DFT results

| compound | symmetry | system | method | remark | result |
|---|---|---|---|---|---|
| C1 Fe2 Ga1 | P-6m2 | -3% biaxial strain in the (10-10) plane, other dimensions held | HSE06 | - | computed band gap 0.00 eV |
| Ca1 Sc2 Te4 | I422 | - | PBEsol | - | lowest optical phonon at the zone centre (negative if imaginary) 35.66 cm⁻¹ |
| B4 C2 Co3 Rh1 Y2 | C222 | - | PBEsol | - | volume 10.8 Å³/atom |
| Pt4P2O9 | Pnma | - | HSE06 | - | computed band gap 1.39 eV |
| Rb2MnCl6 | Fm-3m | spins parallel | HSE06 | - | computed band gap 2.09 eV |
| Mg3 Pb4 S3 Se4 | R3m | - | HSE06 | - | computed smallest direct gap 1.316 eV |
| Al1 Mn1 Ni6 | P4/mmm | - | MS1 | doubtful: it includes the strain energy of another functional's geometry | formation energy -0.33 eV/atom |
| Cd2NiO3 | P-3m1 | spins parallel | PBEsol | - | magnetic moment 0.33 μB/atom |